Simulation summary

amorphous InGaZnO4 with 6.9 OH per nm², O atom (bonded to H and C; donating an H bond to O) of intact adsorbed hexafluoroacetylacetone (enol), coverage 0.86 per nm² | r2SCAN ΔSCF on r2SCAN+rVV10 geometries (remark: not checked against measurements; one small patch, and a learned potential made the glass; the surface is metastable, as it has a lower form; at best metastable, as a reacted form is lower; a bond of the surface opens) | core-level O 1s binding-energy shift (relative to O bonded to H and C in gaseous Hhfac): -2.57 eV | initial-state part of the O 1s shift (relative to O bonded to H and C in gaseous Hhfac): -1.65 eV | final-state (screening) part of the O 1s shift (relative to O bonded to H and C in gaseous Hhfac): -0.92 eV
dehydrated amorphous SiO$_2$ surface exposing strained silicon atoms and bearing 1.4 free OH groups per square nanometer, O atom (bonded to H and C, and to Si of the surface) of intact adsorbed MeOH, coverage 0.69 per nm² | PBEsol ΔSCF on r2SCAN+rVV10 geometries (remark: not checked against measurements; one small patch, and a learned potential made the glass; the surface is metastable, as it has a lower form) | core-level O 1s binding-energy shift (relative to O bonded to H and C in gaseous MeOH): 2.32 eV